First-principles data

With RPBE, we obtain for Al self-interstitial diffusion along the Σ3 (112)[1-10] symmetric tilt GB in CsCl-type NiAl (remark: not checked against measurements) a migration barrier (along [1-10]) of 0.83 eV.

With LDA on rescaled PBEsol geometries, we obtain for the step along [011] on the (100) surface of Ir (Fm-3m) (unreconstructed, one layer high, from the vicinal (5 -1 1) surface with terraces 6.8 Å wide) (remark: such dipoles came out smaller than the few measured ones) a step dipole moment per period (positive if it lowers the work function) of 0.106 D.

With optB88-vdW//rev-vdW-DF2, we obtain for the reaction Si3H8* → SiH3SiH2SiH2* + H* on Co/Si-terminated CoSi(100) (remark: the same calculation in rev-vdW-DF2 missed its lab check; it probably has a faster way to split; no saddle was found on the path) an energy of the proposed path's top relative to the gas-phase reactant of -2.94 eV.

With GGA-PBEsol, we obtain for silver interstitial migration in monoclinic HfO2 (path: the lowest for long-range travel, charge +1) (remark: a rival form or path lies close; not checked against measurements) a lowest principal value of the saddle's elastic dipole less the ground state's orientation average (positive if it expands the crystal) of 1.1 eV, a middle principal value of the saddle's elastic dipole less the ground state's orientation average (positive if it expands the crystal) of 10.4 eV and a highest principal value of the saddle's elastic dipole less the ground state's orientation average (positive if it expands the crystal) of 14.6 eV.

Calculations on the gas-phase ion-pair formation e⁻ + TiCl3(acac) → TiCl2(acac)⁺ + Cl⁻ + e⁻ (acac: acetylacetonato) with r2SCAN-D4//ωB97X-D3(BJ) (remark: not checked against measurements) yield a thermochemical threshold energy at 0 K of 6.38 eV.

With PBE0-D3(BJ) on r2SCAN+rVV10 geometries, we obtain for the reaction Si-O + H2O → Si-OH + H-O of one molecule with one Si-O bond in OH-containing amorphous SiO2 (OH/Si molar ratio 1/6, cell composition Si36O75H6) (at one 1.62 Å bond picked as typical, with the attacked Si bonded to 4 O, and the leaving O to 2 Si at an angle of 142° to the bond) (remark: not checked against measurements; the glass is a bond-switching model) an energy of the molecule beside the bond before it reacts (relative to the free gas and the empty glass) of -0.66 eV.

Calculations on an O atom (bonded to 2 In and 2 Zn; 2.92 Å from the defect) at interstitial H (charge -1; as a hydroxyl; nearest metals Zn at 2.3 Å, Ga at 2.3 Å, In at 2.5 Å, Ga at 2.8 Å and In at 2.8 Å) in amorphous InGaZnO4 generated with a cooling rate of 3 K/ps with r2SCAN meta-GGA (remark: such values missed their lab check; a learned potential made the glass; it may ionize in a larger cell; metals trap two of the electrons, and in HSE06 such forms are almost never as stable as charge +1) yield a quadrupole coupling C_Q of ¹⁷O of -2.13 MHz and a field-gradient asymmetry η of 0.05.

With r2SCAN+rVV10, we obtain for the reaction RuCp2 → C10H9Ru* + H* (by C-H scission; RuCp2 = bis(cyclopentadienyl)ruthenium) on bare (110) face of molybdenum (1.12 nm² cell) (remark: not checked against measurements) a reaction energy (from the separated reactants to the adsorbed products) of -4.34 eV.

With HISS, we obtain for a dangling bond on a twofold-coordinated N atom (two Si neighbors) close to the SiO2/Si3N4 interface (3.7 Å into the amorphous Si3N4 from interface 2) (remark: one site in one model; the same calculation in HSE06 missed its lab check) a transition level above valence band of amorphous Si3N4 (0/-1) of 1.63 eV.

Calculations on HfOsSi (P-62m) with RPBE (remark: the lattice has imaginary phonons at 295 K in one or more functionals) yield a lattice constant a of 6.6642 Å and a lattice constant c of 3.764 Å.

With HSE06 hybrid DFT, we obtain for wurtzite Al0.67Sc0.33N with Be on 18.8% of the cation sites and compensating vacancies on 6.25% of the N sites (stress-free, one quasi-random Al23Sc16Be9N45 cell) (remark: not checked against measurements) a lattice constant a of 3.303 Å and a lattice constant c of 4.754 Å.

Calculations on a Ga atom (neighbours O at 1.86, 1.88 and 1.94 Å; nearest metal Zn at 2.77 Å; 3.88 Å from the defect) with the most spin in its sphere at an O vacancy holding one H (charge 0; as H on metal; the missing O was bonded to 1 Ga and 3 Zn; nearest metals Zn at 2.0 Å, Zn at 2.0 Å, Ga at 2.0 Å, Zn at 2.1 Å and Zn at 3.6 Å) in amorphous Ga-Zn-O with Ga:Zn = 1:1 with LAK on r2SCAN geometries (remark: a learned potential made the glass; this form is never the stable one in HSE06) yield a net s spin on the atom (in its PAW sphere) of 0.102 electrons, a net p spin on the atom (in its PAW sphere) of 0.090 electrons and a net d spin on the atom (in its PAW sphere) of 0.014 electrons.

Calculations on m-HfO2 (P21/c) with Zr on 50% of cation sites, dopants filling adjacent cation planes in turn normal to the polar-phase b axis (stress-free, Hf16Zr16O64 cell) with DFT-LDA yield a mean static permittivity (at fixed strain) of 18.5, a lowest principal static permittivity (at fixed strain) of 15.1, a middle principal static permittivity (at fixed strain) of 19.2 and a highest principal static permittivity (at fixed strain) of 21.2.

With transition-state theory on HSE06-D3(BJ)//r2SCAN+rVV10 with a CCSD(T) cluster correction, we obtain for the reaction Br* + H* → HBr(g) (recombinative desorption) at two bonded surface atoms (Ge-Br and Ge-H) on otherwise H-covered Ge(110) (1.36 nm² cell) (remark: r2SCAN+rVV10 missed its lab check on barriers; the products lie above the transition state) a log10 of the rate constant of crossing the barrier in s⁻¹ (300 °C) of -5.2, a log10 of the rate constant of crossing the barrier in s⁻¹ (400 °C) of -2.5 and a log10 of the rate constant of crossing the barrier in s⁻¹ (500 °C) of -0.4.

With HSE06 on r2SCAN+rVV10 geometries, we obtain for a free-standing (100) film of 8 cation layers cut from rock salt (Fm-3m) AlN (bare) (remark: not checked against measurements; the k-mesh can miss a band edge) an electron affinity (from the bulk band edge, mean of both faces) of -0.82 eV.

With rev-vdW-DF2, we obtain for HCl* on Si-terminated CoSi2(111) precovered with 16.1 Si*/nm² (1.12 nm² cell) a net Bader charge on the adsorbate of -0.08 e, a work function change on adsorption of 0.30 eV and a highest harmonic wavenumber of the adsorbate of 2414 cm-1.